DFT results

When LaAuGe(11-20) surface [P-6m2, #187] (6.6 Å slab) is calculated with HSE06, the electronic density of states near the Fermi level (within about 0.2 eV) is 0.398 states/eV per atom.